{"compound": "trigonal PbOs2O6", "space_group": "P-31m, trigonal", "method": "r2SCAN", "density [g/cm³]": 9.04, "energy above competing phases [meV/atom]": 22, "cohesive energy [eV/atom]": 5.18}